DFT results

Q: What does RPBE give for Al/Cu(111) (single adatom, 1.5% biaxial compression) (remark: not checked against measurements)?
A: The adatom migration barrier for hopping in the most favourable direction is 0.043 eV.